{"formula": "low-cristobalite SiO2 (101) facet terminated by single silanols at 4.9/nm²", "case": "N atom (in C7H19HfN2O; bonded to 2 C and Hf; one of 2 alike) of the adsorbed product of the step O-Hf(NEtMe)3* + MeOH → O-Hf(NEtMe)2(OMe)* + HNEtMe (earlier: Hf(NEtMe)4 binds at O-H and loses NEtMe as HNEtMe), coverage 0.61 × 10¹⁴ cm⁻²", "xc": "r2SCAN ΔSCF on r2SCAN+rVV10 geometries", "remark": "its lab check passed, but had no case like this; the product may have lower forms", "N 1s binding energy (referenced to the vacuum level of the adsorbate-free surface, calibrated to one measured line) [eV]": 402.63}
{"formula": "clean Ru(0001) surface", "case": "tricarbonyl(trimethylenemethane)ruthenium adsorbed on a full inhibitor layer of HCOOH (bound by HCOOH → CHO2* + ½ H2; 7.6 per nm²), 1.57 nm² supercell", "xc": "r2SCAN+rVV10", "remark": "not checked against measurements", "E_ads of the molecule (negative = bound) [eV]": -0.61}
{"formula": "gaseous RuH2(PF3)3", "case": "name: dihydridotris(trifluorophosphine)ruthenium", "xc": "binary-encounter-Bethe (BEB) theory on Hartree-Fock orbitals with an ωB97M-V threshold", "remark": "not checked against measurements; Hartree-Fock's electronic state may differ from DFT's", "total electron-impact ionization cross section Q_ion(10 eV) [Å²]": 0.0292, "total electron-impact ionization cross section Q_ion(12 eV) [Å²]": 0.264, "total electron-impact ionization cross section Q_ion(15 eV) [Å²]": 1.27, "total electron-impact ionization cross section Q_ion(20 eV) [Å²]": 3.48, "total electron-impact ionization cross section Q_ion(30 eV) [Å²]": 9.39, "total electron-impact ionization cross section Q_ion(50 eV) [Å²]": 16.0}
{"formula": "second transition state in the aqueous cleavage of the Si-O bond of Si(OSi(OH)3)2F-OSi(OH)3 (a cluster model of SiO2) by HF2⁻", "case": "3 further explicit waters, etchant at 1 mol/L, associative path; at this point: H transfer", "xc": "B3LYP-D4/C-PCM", "internuclear distance of the scissile Si–O bond to the leaving group [Å]": 1.883, "magnitude of the imaginary vibrational frequency [1/cm]": 412}
{"formula": "amorphous 2:1:1 indium-gallium-zinc oxide", "case": "O atom (bonded to 4 In; to 2 In and 1 Ga without the defect; 2.58 Å from the defect) at interstitial H (charge -1; as H on metal; nearest metals Ga at 1.5 Å, In at 2.3 Å, In at 2.9 Å, In at 3.1 Å and In at 3.3 Å)", "xc": "r2SCAN", "remark": "such values missed their lab check; a learned potential made the glass; usually not the lowest form at this charge; includes a lasting rearrangement of the glass", "C_Q(¹⁷O) [MHz]": 1.97, "EFG asymmetry parameter η": 0.81}
{"formula": "the reaction P2* → 2 P* on Al-terminated θ-CuAl2(001)", "xc": "RPBE//rev-vdW-DF2", "remark": "not checked against measurements; the surface itself rearranges", "Δ_rE for separately adsorbed species [eV]": -1.29}
{"formula": "ScF3(100) at its fivefold site", "case": "reaction Sc* + 3 F* + 2 PMe3(g) → Sc vacancy + ScF3(PMe3)2(g) at a top Sc atom (originally bonded to 5 F), 1.62 nm² cell", "xc": "r2SCAN+rVV10", "remark": "not checked against measurements; the vacancy's form may be peculiar to r2SCAN+rVV10", "overall ΔE per removed atom [eV]": 3.18}
{"formula": "slab model of the orthorhombic Pca21 Hf0.5Zr0.5O2 (001) surface (free-standing, 6 cation layers)", "case": "polar axis c, Hf and Zr in alternate planes, 1×2 cell, with 2 × (OH⁻ added on the positive face and H⁺ added on the negative face), doped with 1 La for Hf and 1 interstitial H per 53 Å² cell, dopants in the outermost cation layer at the polarization's negative face", "xc": "PBEsol on r2SCAN+rVV10 geometries", "remark": "the same calculation in r2SCAN+rVV10 missed its lab check; includes a lasting rearrangement of the host with the dopants in the middle", "segregation energy relative to the film center (negative if favorable) [eV per La]": -1.871}
{"formula": "clean monoclinic HfO2(-111) slab", "case": "F atom (in F5Mo; bonded to Mo, and to 2 Hf of the surface) of the adsorbed product of the step MoF6 → MoF5* + F*, coverage 0.76 × 10¹⁴ cm⁻²", "xc": "r2SCAN on r2SCAN+rVV10 geometries", "remark": "the product may have lower forms", "ground-state QTAIM charge of F [e]": -0.74, "q_Bader(F) with the core hole (hole charge included) [e]": -0.04, "gain in QTAIM electron population of the adsorbate due to the core hole (exaggerates the charge transfer)": 0.25}
{"formula": "amorphous In-Ga-Zn oxide (In:Ga:Zn = 1:3:2)", "case": "Zn atom (bonded to 4 O at 1.90 to 2.06 Å), defect-free, quenched sample 5", "xc": "r2SCAN with semicore states", "remark": "such values missed their lab check; a learned potential made the glass", "zinc-67 quadrupolar coupling C_Q [MHz]": -25.4}
{"formula": "amorphous-phase InGaZnO4", "case": "Ga atom (neighbours O at 1.77, 1.79 and 1.88 Å; nearest metal Zn at 2.94 Å; 1.78 Å from the defect) at an O vacancy (charge +1; the missing O was bonded to 2 Ga and 1 Zn; nearest metals Ga at 1.8 Å, Ga at 1.8 Å, Zn at 2.4 Å, Ga at 3.9 Å and In at 3.9 Å)", "xc": "HSE06 on r2SCAN geometries", "remark": "a learned potential made the glass; this form is never the stable one in HSE06", "N_s↑ − N_s↓ in the atom's PAW sphere [electrons]": 0.033, "atomic p spin population (PAW sphere) [electrons]": 0.071, "d-orbital spin population in the atom's PAW sphere [electrons]": 0.015}
{"formula": "surface reaction CH3C(O)2CHC(CH3)O_ads → CH3C(O)2CHC(CH2)O_ads + H_ads on single-crystal Rh(211)", "xc": "optB88-vdW//rev-vdW-DF2", "remark": "not checked against measurements", "Δ_rE for separately adsorbed species [eV]": -0.42}
{"formula": "Al-substituted anatase TiO2 with 2 Al on the Ti sublattice and 1 vacancy on the O sublattice per 8 f.u.", "case": "stress-free P-1 structure, single quasirandom configuration, ideal anatase frame with a ≤ b, single-domain state at fixed strain and 0 K", "xc": "LDA", "remark": "the same calculation in r2SCAN+rVV10 missed its lab check; the anatase cell is partly reconstructed; its symmetry isn't settled", "b-axis relative permittivity between −1 and +1 MV/cm": 20.5, "field-induced polarization along b at 1 MV/cm [μC/cm²]": 1.73, "energy storage density at 1 MV/cm along b [J/cm³]": 0.87}
{"formula": "Cr(CO)6 on Si0.5Ge0.5(100)-(2×1):H, one H on every dimer atom", "case": "intact molecule, surface coverage 0.82 nm^-2", "xc": "rev-vdW-DF2//r2SCAN+rVV10", "remark": "not checked against measurements; one random arrangement of the alloy", "energy of adsorption, negative when adsorption is favorable [eV]": -0.35}
{"formula": "ZrB2/o-Hf0.5Zr0.5O2/ZrB2 stack in short circuit ((001)-oriented Pca2_1 film, B-terminated (0001) electrodes)", "case": "8 cation layers thick, ordered alloy, AlB2-type ZrB2 strained to match the film, abrupt interfaces, single domain, polarization relative to cubic fluorite", "xc": "r2SCAN+rVV10", "remark": "not checked against measurements", "second in-plane principal strain ε_2 of the electrode lattice-matched to the film (tension positive) [%]": -4.6, "upper principal value of the electrode's lattice-mismatch strain when fitted to the film (positive if stretched) [%]": -4.3}
{"formula": "4H-SiC", "case": "H_{i}–Mg_{Si} pair, 4H polytype, charge -1, Cs symmetry, local vibrational mode: the highest of 3, mainly a stretch of C-H", "xc": "r2SCAN", "fractional contribution of the defect's hydrogen atom to the kinetic energy of the mode": 0.94, "mode KE fraction on one C (1.09 Å from defect H)": 0.06, "angle between the c axis and the displacement of the defect H atom [deg]": 19}
{"formula": "clean Cu(111) surface", "case": "reaction C11H19O2* + H2 → Hthd + H* at a full inhibitor layer of 2,2,6,6-tetramethyl-3,5-heptanedione (enol) (bound by Hthd → C11H19O2* + ½ H2; 1.3 per nm²), supercell area 1.48 nm², p_gas = 10 Pa", "xc": "transition-state theory on optB88-vdW//r2SCAN+rVV10", "remark": "r2SCAN+rVV10 missed its lab check on layers' densities and losses", "E_a(from adsorbed state, 250 °C) in the Arrhenius rate law [eV]": 0.33, "log10 of the rate constant from the adsorbed state in s⁻¹ at 250 °C": 8.1, "log10(k_rev/s⁻¹) at 250 °C": 2.8, "k_B T² d ln k_des/dT for the gaseous product at 250 °C [eV]": 1.23, "base-10 logarithm of the product desorption rate constant in s⁻¹ at 250 °C": 5.2, "log10 of the reaction probability at 250 °C": -6.1}
{"formula": "Ir/Ir(111), single adatom at an A-type step with alternating Ir and Ag edge atoms", "xc": "transition-state theory on r2SCAN+rVV10", "remark": "this method missed its lab check on barriers; the adatom is metastable, as it's lower once it enters or rearranges the surface; the added element's arrangement is assumed; the prefactor is assumed, and may be tenfold off", "rate constant k(25 °C) per path for descent of the step by the exchange mechanism [s⁻¹]": 42000, "rate constant k(100 °C) per path for descent of the step by the exchange mechanism [s⁻¹]": 1.6e+06, "rate constant k(250 °C) per path for descent of the step by the exchange mechanism [s⁻¹]": 1e+08, "rate constant k(400 °C) per path for descent of the step by the exchange mechanism [s⁻¹]": 1e+09}
{"formula": "Mo2N", "sg": "I41/amd", "case": "Cu interstitial migration", "xc": "r2SCAN", "Bader charge on Cu at the saddle point [e]": -0.26, "local magnetic moment on Cu in the transition state [μ_B]": 0.0, "relaxation volume at the saddle point [Å3]": 15.9, "minimum Cu-Mo distance at the transition state [Å]": 2.16, "minimum Cu-N distance at the transition state [Å]": 2.54}
{"formula": "fragmentation of adsorbed SiF2N(CH3)2 into N(CH3)2 and SiF2 adspecies on Si-terminated TiSi2(111), Strukturbericht C54", "xc": "r2SCAN+rVV10//rev-vdW-DF2", "remark": "the same calculation in rev-vdW-DF2 missed its lab check", "barrier height from the adsorbed reactant to the transition state [eV]": 0.89}
{"formula": "Mo(110), with half a layer of O in threefold hollows (2×1)", "case": "Hf atom (bonded to 4 Cl, and to 2 O of the surface) of intact adsorbed HfCl4, coverage 0.89 per nm²", "xc": "RPBE ΔSCF on r2SCAN+rVV10 geometries", "remark": "not checked against measurements; at best metastable, as a reacted form is lower; less sure for a transition metal in a compound", "ΔBE(Hf 4f7/2) vs. Hf bonded to 4 Cl in gas-phase HfCl4, after adding the work function Φ of the adsorbate-free surface [eV]": -2.50}
{"formula": "α-AlF3(01-12) (CN = 5 site)", "case": "reaction Al(CH3CN)* + 3 F* → Al vacancy + AlF3(CH3CN)(g) at a top Al atom (originally bonded to 5 F), 1.92 nm² surface cell", "xc": "ωB97M-V//r2SCAN+rVV10", "remark": "not checked against measurements", "energy to desorb the etch product [eV]": 5.98}
{"formula": "amorphous In-Ga oxide (In:Ga = 1:1)", "case": "O atom (bonded to 4 In; 3.23 Å from the defect) at an O vacancy holding one H (charge +1; as H on metal; the missing O was bonded to 2 In and 1 Ga; nearest metals In at 1.8 Å, In at 2.0 Å, Ga at 2.8 Å, In at 3.6 Å and Ga at 3.7 Å)", "xc": "LAK on r2SCAN geometries", "remark": "such values missed their lab check; a learned potential made the glass; includes a lasting rearrangement of the glass", "C_Q(¹⁷O) [MHz]": -3.36}
{"formula": "AlHI2(ads) → AlI2(ads) + H(ads) on Al3Sc(111) with mixed Al/Sc termination", "xc": "rev-vdW-DF2", "remark": "this method puts whole depositions too far uphill", "Δ_rE for separately adsorbed species [eV]": -0.15}